Simulation summary

LDA on r2SCAN+rVV10 geometries predicts that a short-circuited W(110)/ZrO₂(001)/W(110) capacitor with a polar Pca2_1 film (8 cation planes thick, bcc W strained to fit the film, abrupt single-domain model, polarization counted from cubic fluorite, with 1/2 O removed for each outermost cation at its top interface, at the bottom electrode) (remark: the same calculation in r2SCAN+rVV10 missed its lab check; includes any change in the interface's bonding) has a Φn(P away from electrode) − Φn(P toward electrode) of -0.32 eV.

r2SCAN+rVV10 predicts that a shorted capacitor of tetragonal (P4mm) PbZr0.5Ti0.5O3 (001) between Al(001) electrodes (16 cation planes thick, ending in (Zr,Ti)O2 below and PbO above, ordered alloy, fcc Al strained to fit the film, abrupt single-domain model, at the top electrode) (remark: this method missed its lab check; an electrode reconstructed; carriers spilled into the film in r2SCAN+rVV10, so barriers and fields reflect a pinned band edge, not the interface; includes any change in the interface's bonding) has a Φn(P away from electrode) − Φn(P toward electrode) of 0.36 eV and a screening length λ_eff of 0.019 Å.

PBEsol on r2SCAN+rVV10 geometries predicts that a short-circuited Mo(110)/Hf₀.₅Zr₀.₅O₂(001)/Mo(110) capacitor with a polar Pca2_1 film (8 cation planes thick, ordered alloy, bcc Mo strained to fit the film, abrupt single-domain model, polarization counted from cubic fluorite, with W in place of all the outermost cations and 1 O added for each outermost cation at its top interface, at the bottom electrode) (remark: the same calculation in r2SCAN+rVV10 missed its lab check; includes any change in the interface's bonding) has a Φn(P away from electrode) − Φn(P toward electrode) of 0.14 eV.

RPBE on r2SCAN+rVV10 geometries predicts that a polar Pca2_1 Hf₀.₅Zr₀.₅O₂(001) slab between the N faces of two TiN(111) electrodes shorted together (8 cation planes thick, ordered alloy, rock-salt TiN strained to fit the film, abrupt single-domain model, polarization counted from cubic fluorite, with 1/2 O added for each outermost cation at its top interface, at the top electrode) (remark: the same calculation in r2SCAN+rVV10 missed its lab check; an electrode reconstructed; includes any change in the interface's bonding) has a Φn(P away from electrode) − Φn(P toward electrode) of 0.45 eV.

RPBE on r2SCAN+rVV10 geometries gives a Pca2_1 ZrO₂(001) ferroelectric capacitor with NiAl(110) top and bottom electrodes in short circuit (8 cation planes thick, CsCl-type NiAl strained to fit the film, abrupt single-domain model, polarization counted from cubic fluorite) (remark: the same calculation in r2SCAN+rVV10 missed its lab check; the electrode is strained by up to 7.8%; an electrode reconstructed; includes any change in the interface's bonding) a Φn(P away from electrode) − Φn(P toward electrode) of 0.19 eV.

PBEsol on r2SCAN+rVV10 geometries gives a Pca2_1 ZrO₂(001) ferroelectric capacitor with RhAl(110) top and bottom electrodes in short circuit (8 cation planes thick, CsCl-type RhAl strained to fit the film, abrupt single-domain model, polarization counted from cubic fluorite) (remark: the same calculation in r2SCAN+rVV10 missed its lab check; includes any change in the interface's bonding) a Φn(P away from electrode) − Φn(P toward electrode) of -0.48 eV.

RPBE on r2SCAN+rVV10 geometries gives a short-circuited Ru(0001)/Hf₀.₅Zr₀.₅O₂(111)/Ru(0001) capacitor with a polar Pca2_1 film (6 cation planes thick, ordered alloy, hcp Ru strained to fit the film, abrupt single-domain model, polarization counted from cubic fluorite, with Hf in place of all the outermost cations at its top interface, at the bottom electrode) (remark: the same calculation in r2SCAN+rVV10 missed its lab check; includes any change in the interface's bonding) a Φn(P away from electrode) − Φn(P toward electrode) of -0.21 eV.

r2SCAN+rVV10 predicts that a polar Pca2_1 ZrO₂(001) slab between the Ti faces of two TiN(111) electrodes shorted together (8 cation planes thick, rock-salt TiN strained to fit the film, abrupt single-domain model, polarization counted from cubic fluorite, with 1/2 O added for each outermost cation at its top interface, at the top electrode) (remark: this method missed its lab check; a band edge is near the Fermi level in r2SCAN+rVV10, so carriers may spill into the film; electrons in the film probably pin an interface's barrier; includes any change in the interface's bonding) has a Φn(P away from electrode) − Φn(P toward electrode) of 0.19 eV.

PBEsol with a finer k-mesh on r2SCAN+rVV10 geometries predicts that a shorted capacitor of wurtzite Al0.67Sc0.33N (0001) between Pt(111) electrodes (8 cation planes thick, ordered alloy with zigzag chains of the rarer cation, fcc Pt strained to fit the film, abrupt single-domain model, with 1 N removed and 1 O added for each outermost cation at its top interface, at the top electrode) (remark: the same calculation in r2SCAN+rVV10 missed its lab check; a band edge is near the Fermi level in r2SCAN+rVV10, so carriers may spill into the film; includes any change in the interface's bonding) has a Φn(P away from electrode) − Φn(P toward electrode) of 1.71 eV.